DFT results

Mg2Si (Fm-3m), (311) surface, 5.7 Å film / DFT (r2SCAN) / mean distance to the nearest neighbour 2.526 Å / distance between the film's outermost nuclei 4.771 Å / shortest distance between two atoms 2.464 Å
Ca4Au5Si3 (Cm, monoclinic), neutral C interstitial, 36-atom cell, from the pure elements / DFT (PBEsol) / formation energy 1.80 eV
ScCuOS (P4/nmm) / DFT (LDA) / volume 12.8 Å³/atom
ordered Sn0.2Ge0.2Si0.6 (R-3m, rhombohedral) / DFT (r2SCAN) / lattice constant a 4.040 Å / lattice constant c 49.65 Å
Sc4Ga2O, (100) thin film, about 8 Å thick (on the ordered crystal's own axes), with Lu for the outermost Sc / DFT (PBEsol) / mean distance to the nearest neighbour 2.403 Å / height between the outermost atoms 7.071 Å / distance from a replaced site to the nearest atom of the rest of the film 2.121 Å
CaInF6, (001) film, about 13 Å thick, with Cl for the outermost F / hybrid DFT (HSE06) / calculated band gap 0.00 eV
Ba3NiN2O (P4/mmm, tetragonal), neutral Ba vacancy defect (6-fold site), 28-atom cell, from the pure elements / DFT (PBEsol) / formation energy 3.48 eV
Mg2IrSi2 (P4/mbm, tetragonal), neutral Mg vacancy defect, 40-atom cell, from the pure elements / hybrid DFT (HSE06) (remark: doubtful: it includes the strain energy of another functional's geometry) / formation energy 1.83 eV
HfIr2In (I4/mmm, tetragonal), neutral antisite Ir on the Hf sublattice, 32-atom cell / DFT (r2SCAN) / density of states within about 0.4 eV of the Fermi level 0.263 states/eV per atom
Ba3Sc2TaO9 (P-3m1, trigonal) / WC / density of states within about 0.4 eV of the Fermi level 0.531 states/eV per atom
Sc3Rh2PdGa3 (P31m, trigonal), neutral Ga vacancy defect, 27-atom cell, from the pure elements / hybrid DFT (HSE06) (remark: doubtful: it includes the strain energy of another functional's geometry) / formation energy 2.00 eV
GdPdTl (10-10) (P-62m, hexagonal), 20.0 Å film / DFT (r2SCAN) / surface energy 1.20 J/m2